gold molybdenum oxide Au<sub>2</sub>MoO<sub>4</sub> (space group #141) | HSE06 | net magnetization 0.00 μB/atom